Calculated properties

At the r²SCAN+rVV10 level, the reaction HfCl4 → HfCl3* + Cl* at a full inhibitor layer of (dimethylamino)trimethylsilane (bound by SiMe3(NMe2) → SiC4H12N* + CH3*; 0.9 per nm²) on amorphous Al2O3 with no terminating surface groups (supercell area of 1.11 nm²) (remark: an unconfirmed saddle; one patch of a glass that a learned potential made) shows a reacting Hf-O distance at the transition state of 2.48 Å, a reacting Cl-Al distance at the transition state of 2.72 Å, a reacting Hf-Cl distance at the transition state of 2.48 Å and a reacting O-Al distance at the transition state of 1.87 Å.
At the r²SCAN+rVV10 level, the reaction [C5H7O2]* + Hf(MeCp)2Me(OMe) → Me* + [C5H7O2]Hf(MeCp)2(OMe)* (Hf(MeCp)2Me(OMe) = methoxo(methyl)bis(methylcyclopentadienyl)hafnium) at a full inhibitor layer of acetylacetone (enol) (bound by Hacac → C5H7O2* + ½ H2; 2.7 per nm²) on clean W(110) (supercell area of 1.48 nm²) (remark: an unconfirmed saddle) shows a reacting Hf-O distance at the transition state of 2.89 Å, a reacting Hf-C distance at the transition state of 2.90 Å and a reacting C-W distance at the transition state of 2.38 Å.
According to r²SCAN+rVV10, the reaction Hf(OtBu)4 → Hf(OtBu)3* + OtBu* (Hf(OtBu)4 = tetrakis(tert-butoxo)hafnium) at a full inhibitor layer of butanal (bound by butanal → C4H7O* + ½ H2; 3.8 per nm²), less one molecule per cell, on clean Ru(0001) (supercell area of 1.57 nm²) (remark: an unconfirmed saddle; the inhibitors move aside, over an unknown barrier) has a reacting Hf-O distance at the transition state of 2.92 Å and a reacting O-Ru distance at the transition state of 2.26 Å.
At the r²SCAN+rVV10 level, the reaction [C2F3O2]* + HfCp(NMe2)3 → NMe2* + [C2F3O2]Hf(C5H5)(NMe2)2* (HfCp(NMe2)3 = (cyclopentadienyl)tris(dimethylamido)hafnium) at a full inhibitor layer of CF3COOH (bound by CF3COOH → C2O2F3* + ½ H2; 6.1 per nm²) on clean Cu(111) (supercell area of 1.48 nm²) (remark: a surface atom is drawn up, over an unknown barrier; an unconfirmed saddle; its electronic state is in doubt) shows a reacting Hf-O distance at the transition state of 2.30 Å, a reacting Hf-N distance at the transition state of 3.60 Å, a reacting N-Cu distance at the transition state of 1.80 Å and a reacting O-Cu distance at the transition state of 2.48 Å.
According to r²SCAN+rVV10, the reaction [C2H5O]* + Hf(NMe2)4 → NMe2* + [C2H5O]Hf(NMe2)3 (Hf(NMe2)4 = tetrakis(dimethylamido)hafnium) at a full inhibitor layer of ethanol (bound by EtOH + OH* → C2H5O* + H2O; 5.9 per nm²), less one molecule per cell, on OH-terminated amorphous HfO2 (6.7 OH nm⁻²) (supercell area of 1.19 nm²) (remark: an unconfirmed saddle; one patch of a glass that a learned potential made) has a transition-state Hf-O distance of the reacting pairs, shorter of the two of 2.22 Å, a reacting Hf-O distance at the transition state (longer of two) of 2.44 Å, a transition-state N-Hf distance of the reacting pairs, shorter of the two of 2.10 Å and a reacting N-Hf distance at the transition state (longer of two) of 3.24 Å.
According to r²SCAN+rVV10, the reaction [C2H5O]* + HfCl4 → Cl* + [C2H5O]HfCl3 at a full inhibitor layer of ethanol (bound by EtOH + OH* → C2H5O* + H2O; 5.6 per nm²) on Cu2O(100) slab with 5.6 bridge-bonded OH per nm² (native Cu oxide model) (supercell area of 1.43 nm²) (remark: an unconfirmed saddle) has a reacting Hf-O distance at the transition state of 3.41 Å, a reacting Cl-Cu distance at the transition state of 3.45 Å, a reacting Hf-Cl distance at the transition state of 2.31 Å and a reacting O-Cu distance at the transition state of 1.88 Å.
At the r²SCAN+rVV10 level, the reaction [C5H7O2]* + Hf(MeCp)2Me(OMe) → Me* + [C5H7O2]Hf(MeCp)2(OMe) (Hf(MeCp)2Me(OMe) = methoxo(methyl)bis(methylcyclopentadienyl)hafnium) at a full inhibitor layer of acetylacetone (enol) (bound by Hacac + NH2* → C5H7O2* + NH3; 3.4 per nm²), less one molecule per cell, on amorphous Si3N4 with 4.3×10¹⁴ cm⁻² NH2 and 4.3×10¹⁴ cm⁻² NH (supercell area of 1.16 nm²) (remark: an unconfirmed saddle; one patch of a glass that a learned potential made; the slab has a lower form) shows a reacting Hf-O distance at the transition state of 3.71 Å, a reacting C-Si distance at the transition state of 2.50 Å, a reacting Hf-C distance at the transition state of 2.38 Å and a reacting O-Si distance at the transition state of 1.82 Å.
At the r²SCAN+rVV10 level, the reaction [CH3O3S]* + HfCp(NMe2)3 → NMe2* + [CH3O3S]Hf(C5H5)(NMe2)2 (HfCp(NMe2)3 = (cyclopentadienyl)tris(dimethylamido)hafnium) at a full inhibitor layer of methanesulfonic acid (bound by MeSO3H + OH* → CH3SO3* + H2O; 3.4 per nm²) on OH-terminated amorphous SiO2 (4.1 OH nm⁻²) (supercell area of 1.45 nm²) (remark: an unconfirmed saddle; one patch of a glass that a learned potential made; the slab has a lower form) shows a reacting Hf-O distance at the transition state of 3.77 Å, a reacting N-Si distance at the transition state of 2.94 Å, a reacting Hf-N distance at the transition state of 2.23 Å and a reacting O-Si distance at the transition state of 1.69 Å.
At the r²SCAN+rVV10 level, the reaction [C2H5O]* + Hf(NMe2)4 → NMe2* + [C2H5O]Hf(NMe2)3 (Hf(NMe2)4 = tetrakis(dimethylamido)hafnium) at a full inhibitor layer of ethanol (bound by EtOH → C2H5O* + ½ H2; 6.7 per nm²), less one molecule per cell, on bare (100) face of TiN (supercell area of 1.78 nm²) shows a reacting Hf-O distance at the transition state of 2.20 Å, a reacting N-Ti distance at the transition state of 2.07 Å and a reacting Hf-N distance at the transition state of 2.85 Å.
According to r²SCAN+rVV10, the reaction [CH2O]* + HfCl4 → Cl* + [CH2O]HfCl3* at a full inhibitor layer of trimethoxy(propyl)silane (bound by Si(nPr)(OMe)3 → SiC5H13O2* + CH2O* + ½ H2; 2.0 per nm²) on bare Mo(110) (1.54 nm² cell) has a reacting Hf-O distance at the transition state of 3.11 Å, a reacting Hf-Cl distance at the transition state of 2.36 Å, a reacting Cl-Mo distance at the transition state of 3.91 Å and a reacting O-Mo distance at the transition state of 2.23 Å.